First-principles data

Task: estimate the DFT (PBEsol) result for BaNiO2 [P3121].
Answer: net magnetic moment μ 0.50 μB per atom

Task: estimate the optB88-vdW result for NiAgIr₆ [P4/mmm, No. 123] (on the lattice of PtAgIr6).
Answer: net magnetic moment μ 0.33 μB per atom

Task: estimate the r2SCAN meta-GGA result for FeRhPd2 [P4/mmm] (spins up-up-down).
Answer: net magnetic moment μ 0.43 μB per atom

Q: What does HSE06 hybrid DFT give for lanthanum cobaltite [Imma, No. 74]?
A: The net magnetic moment μ is 0.00 μB per atom.
In experiments on LaCoO3 (perovskite, pseudocubic), the saturation moment per atom is 0.7 μB (10 K, per Co, at 25 kOe in plane; epitaxial film, tensile-strained on SrTiO3/Si(100), SQUID magnetometry).

Task: estimate the DFT (PBEsol) result for TiCoPtAl [F-43m] (-1.2% uniaxial strain along [001]).
Answer: net magnetic moment μ 0.39 μB per atom

Task: estimate the DFT (PBEsol) result for Co₂Ag₂Ir₃ [Cm, No. 8] (+0.8% biaxial strain in the (001) plane).
Answer: net magnetic moment μ 0.58 μB per atom

Task: estimate the r2SCAN meta-GGA result for PdNiF₆ [R3̄, No. 148] (spins up-down-up-down).
Answer: net magnetic moment μ 0.00 μB per atom
Measurements on PdNiF6 (LiSbF6 type, R-3) find a saturation moment per atom of 0.177 μB (4.2 K, magnetization vs 1/H).

Task: estimate the DFT (PBEsol) result for Ca₃Fe₂O₄Cl₂ [I4/mmm, No. 139].
Answer: net magnetic moment μ 0.56 μB per atom

Q: What does DFT-LDA give for Mn₂GeBr₆ [P3̄1m, No. 162] (P-31m order with 67% unlike pairs)?
A: The net magnetic moment μ is 1.11 μB per atom.

Q: What does DFT (PBEsol) give for cubic potassium manganese chloride (at 2 GPa)?
A: The net magnetic moment μ is 0.00 μB per atom.

Task: estimate the HSE06 hybrid DFT result for beta-manganese dioxide (+1.5% biaxial strain in the (001) plane, other dimensions held).
Answer: net magnetic moment μ 0.00 μB per atom

Q: What does DFT (PBEsol) give for KMnF3 [I4/mcm] (-1.5% uniaxial strain along [001]) (remark: not the ground state)?
A: The net magnetic moment μ is 1.00 μB per atom.

Task: estimate the MS-B86bl result for Fe3Mo [Pm-3n] (remark: doubtful).
Answer: net magnetic moment μ 1.43 μB per atom

Task: estimate the PBEsol+SOC result for MgCoAu2B [P4/mmm].
Answer: net magnetic moment μ 0.20 μB per atom

Q: What does TASK give for CoPtBr6 [C2/m] (spins alternating (110) planes)?
A: The net magnetic moment μ is 0.00 μB per atom.

Q: What does HSE06 hybrid DFT give for IrCo₃Ni [Imm2, No. 44] (-1% biaxial strain in the (010) plane)?
A: The net magnetic moment μ is 0.00 μB per atom.